sodium interstitial close to the SiO2/Si3N4 interface, 1.6 Å into the amorphous SiO2 from interface 2, bonded to 3 O at charge +1 | HSE06 (remark: one site in one model; shallow levels aren't counted) | stable charge state across the a-Si3N4 band gap 1 e
monoclinic HfO2 (P2_1/c), nearest-neighbor Nb(Hf)–Al(Hf) pair, charge +1, spin 1/2, about C1 symmetry, nucleus: Nb with 7 O at 1.94 to 2.27 Å, part of the defect, 4.04 Å from the atom with the most spin | PBEsol on HSE06 geometries (remark: transition-metal guests' couplings missed their lab check; a lower, rearranged state exists) | isotropic HFCC of niobium-93 -0.60 MHz | anisotropic hyperfine constant b of ⁹³Nb (A∥ = a + 2b) 0.31 MHz
tetragonal GeO2, nearest-neighbor Ga(Ge)–Al(Ge) pair, charge 0, spin 1, about Cs symmetry, nucleus: Al with 6 O at 1.84 to 2.00 Å, part of the defect, 2.0 Å from the atom with the most spin | HSE06 (remark: the isotropic part lacks core polarization) | ²⁷Al isotropic hyperfine coupling constant -7.37 MHz | ²⁷Al anisotropic hyperfine constant b (A∥ = a + 2b) 0.52 MHz
amorphous mixed oxide of indium, gallium and zinc in the atomic proportions 4:1:1, In atom (neighbours O at 2.02, 2.03, 2.03 and 2.14 Å; nearest metal In at 3.35 Å; 3.93 Å from the defect) at an O vacancy holding one H (charge 0; as H on metal; the missing O was bonded to 3 In; nearest metals Ga at 2.0 Å, In at 2.3 Å, In at 2.3 Å, In at 2.6 Å and In at 3.7 Å) | LAK on r2SCAN geometries (remark: not checked against measurements; a learned potential made the glass; the structure isn't a minimum in HSE06; it may ionize in a larger cell; the isotropic part lacks core polarization; this form is never the stable one in HSE06) | a_iso(¹¹⁵In) 89.0 MHz | smallest-magnitude principal value of the ¹¹⁵In hyperfine tensor 84.0 MHz | principal value of A(¹¹⁵In) with the second-largest magnitude 84.0 MHz | A_max(¹¹⁵In) (hyperfine principal value of largest magnitude) 100 MHz